At the ωB97M-V//ωB97X-D3(BJ) level, the gas-phase ion-pair formation e⁻ + Mn(MeCp)(CO)2 → Mn(MeCp)(CO)⁻ + CO⁺ + e⁻ (remark: not checked against measurements; a ground state's spin is unsure; spin-contaminated) shows a reaction threshold energy from thermochemistry at 0 K of 14.70 eV.
According to r2SCAN-D4//ωB97X-D3(BJ), the gas-phase dissociative electron attachment e⁻ + Sn(O)Me2 → Sn(O)Me⁻ + CH3 (remark: not checked against measurements) has a reaction threshold energy from thermochemistry at 0 K of -0.09 eV.
According to CCSD(T)//ωB97X-D3(BJ), dissociative electron ionisation of an isolated SiF3(SH) molecule into SiF3⁺, neutral SH and 2 outgoing electrons (remark: not checked against measurements) has a reaction threshold energy from thermochemistry at 0 K of 13.22 eV.
According to r2SCAN-D4//ωB97X-D3(BJ), the gas-phase dissociative ionization e⁻ + TaCl4(OiPr) → TaCl4⁺ + OiPr + 2 e⁻ (remark: not checked against measurements) has a reaction threshold energy from thermochemistry at 0 K of 11.19 eV.
According to PBE0-D3(BJ)//ωB97X-D3(BJ), the gas-phase dissociative electron attachment e⁻ + Cu(NHMe) → Cu + NHMe⁻ (remark: not checked against measurements) has a reaction threshold energy from thermochemistry at 0 K of 1.71 eV.
According to PBE0-D3(BJ)//ωB97X-D3(BJ), the gas-phase dissociative ionization e⁻ + BMe2(NH3) → BMe(NH3) + CH3⁺ + 2 e⁻ (remark: not checked against measurements) has a reaction threshold energy from thermochemistry at 0 K of 13.85 eV.
According to B2GP-PLYP-D3(BJ)//ωB97X-D3(BJ), H-atom loss on electron ionization of gaseous HSO2 (products: SO2⁺ + H + 2 e⁻) (remark: not checked against measurements) has a reaction threshold energy from thermochemistry at 0 K of 12.94 eV.
At the CCSD(T)//ωB97X-D3(BJ) level, the gas-phase dissociative ionization e⁻ + SiH(vinyl) → SiH + C2H3⁺ + 2 e⁻ (remark: not checked against measurements) shows a reaction threshold energy from thermochemistry at 0 K of 12.22 eV.
According to r2SCAN-D4//ωB97X-D3(BJ), the gas-phase dissociative ionization e⁻ + CH2FCH2 → CH2FCH⁺ (rearranged) + H + 2 e⁻ (parent molecule: 2-fluoroethyl radical) (remark: not checked against measurements) has a reaction threshold energy from thermochemistry at 0 K of 11.54 eV.
According to CCSD(T)//ωB97X-D3(BJ), dissociative electron attachment to gas-phase AsH(SiH3) yielding As(SiH3)⁻ + H (remark: not checked against measurements) has a reaction threshold energy from thermochemistry at 0 K of 1.32 eV.
At the r2SCAN-D4//ωB97X-D3(BJ) level, the reaction Al(CF3)2(g) + e⁻ → Al(CF3)(g) + CF3⁻(g) (remark: not checked against measurements) shows a reaction threshold energy from thermochemistry at 0 K of 0.25 eV.
At the ωB97M-V//ωB97X-D3(BJ) level, the gas-phase dissociative electron attachment e⁻ + InMeEt → InEt⁻ + CH3 (remark: not checked against measurements) shows a reaction threshold energy from thermochemistry at 0 K of 1.01 eV.
At the B2GP-PLYP-D3(BJ)//ωB97X-D3(BJ) level, the ion-pair dissociation channel e⁻ + In(O)H → InO⁺ + H⁻ + e⁻ (gas phase, cation as loosely bound fragments) (remark: not checked against measurements) shows a reaction threshold energy from thermochemistry at 0 K of 10.82 eV.
According to ωB97M-V//ωB97X-D3(BJ), dissociative electron attachment to gas-phase CCl3O yielding COCl2⁻ + Cl (parent molecule: trichloromethoxy radical) (remark: not checked against measurements) has a reaction threshold energy from thermochemistry at 0 K of -1.83 eV.
According to B2GP-PLYP-D3(BJ)//ωB97X-D3(BJ), the gas-phase dissociative ionization e⁻ + Sb(vinyl)Cl2 → SbCl2 + C2H3⁺ + 2 e⁻ (remark: not checked against measurements) has a reaction threshold energy from thermochemistry at 0 K of 11.41 eV.
At the ωB97M-V//ωB97X-D3(BJ) level, the S⁻ + Zr channel in DEA to gaseous ZrS (remark: not checked against measurements; a ground state's spin is unsure; spin-contaminated; an atom's spin-orbit lowering may be too small) shows a reaction threshold energy from thermochemistry at 0 K of 3.33 eV.